DFT results

[r2SCAN+rVV10] PtNb2Se4S2 (No. 12): imaginary dielectric function ε_2 (interband only) at 0.5 eV = 14, imaginary dielectric function ε_2 (interband only) at 0.75 eV = 7.2, imaginary dielectric function ε_2 (interband only) at 1 eV = 4.1, imaginary dielectric function ε_2 (interband only) at 1.25 eV = 3.8, imaginary dielectric function ε_2 (interband only) at 1.5 eV = 6.3, imaginary dielectric function ε_2 (interband only) at 2 eV = 7.1
[r2SCAN meta-GGA] AlCa4P (No. 13): imaginary dielectric function ε_2 (interband only) at 3 eV = 6.5, imaginary dielectric function ε_2 (interband only) at 5 eV = 3.7
[r2SCAN meta-GGA] OsRuLa2P2O2 (No. 115): imaginary dielectric function ε_2 (interband only) at 0.5 eV = 0.39, imaginary dielectric function ε_2 (interband only) at 0.75 eV = 2.5, imaginary dielectric function ε_2 (interband only) at 1 eV = 3.5, imaginary dielectric function ε_2 (interband only) at 1.25 eV = 3.3, imaginary dielectric function ε_2 (interband only) at 1.5 eV = 4.6, imaginary dielectric function ε_2 (interband only) at 2 eV = 18
[r2SCAN meta-GGA] V2Y3N6 (No. 139): imaginary dielectric function ε_2 (interband only) at 3 eV = 13, imaginary dielectric function ε_2 (interband only) at 5 eV = 6.0
[r2SCAN meta-GGA] LuIn2Sn (P4/mmm): imaginary dielectric function ε_2 (interband only) at 0.5 eV = 97, imaginary dielectric function ε_2 (interband only) at 0.75 eV = 71, imaginary dielectric function ε_2 (interband only) at 1 eV = 40, imaginary dielectric function ε_2 (interband only) at 1.25 eV = 28, imaginary dielectric function ε_2 (interband only) at 1.5 eV = 25, imaginary dielectric function ε_2 (interband only) at 2 eV = 25
[r2SCAN meta-GGA] TaTi2Zr3N6 (No. 12): imaginary dielectric function ε_2 (interband only) at 3 eV = 1.8, imaginary dielectric function ε_2 (interband only) at 5 eV = 4.4
[r2SCAN+rVV10] Y6Ge2BiSe3 (No. 12): imaginary dielectric function ε_2 (interband only) at 0.5 eV = 0.92, imaginary dielectric function ε_2 (interband only) at 0.75 eV = 0.80, imaginary dielectric function ε_2 (interband only) at 1 eV = 3.3, imaginary dielectric function ε_2 (interband only) at 1.25 eV = 7.6, imaginary dielectric function ε_2 (interband only) at 1.5 eV = 9.9, imaginary dielectric function ε_2 (interband only) at 2 eV = 9.6
[r2SCAN meta-GGA] AuV4C2As (No. 187): imaginary dielectric function ε_2 (interband only) at 0.5 eV = 77, imaginary dielectric function ε_2 (interband only) at 0.75 eV = 52, imaginary dielectric function ε_2 (interband only) at 1 eV = 50, imaginary dielectric function ε_2 (interband only) at 1.25 eV = 43, imaginary dielectric function ε_2 (interband only) at 1.5 eV = 31, imaginary dielectric function ε_2 (interband only) at 2 eV = 24
[r2SCAN meta-GGA] CaPd4CuGa2 (R-3m): imaginary dielectric function ε_2 (interband only) at 3 eV = 7.9, imaginary dielectric function ε_2 (interband only) at 5 eV = 5.6
[r2SCAN meta-GGA] Ag3CuLa2 (No. 69): imaginary dielectric function ε_2 (interband only) at 0.5 eV = 45, imaginary dielectric function ε_2 (interband only) at 0.75 eV = 44, imaginary dielectric function ε_2 (interband only) at 1 eV = 52, imaginary dielectric function ε_2 (interband only) at 1.25 eV = 41, imaginary dielectric function ε_2 (interband only) at 1.5 eV = 16, imaginary dielectric function ε_2 (interband only) at 2 eV = 7.1
[r2SCAN meta-GGA] Ca4CuAgN2 (Amm2): imaginary dielectric function ε_2 (interband only) at 3 eV = 5.3, imaginary dielectric function ε_2 (interband only) at 5 eV = 3.0
[r2SCAN meta-GGA] Hf2RuZn (P4/mmm): imaginary dielectric function ε_2 (interband only) at 3 eV = 15, imaginary dielectric function ε_2 (interband only) at 5 eV = 11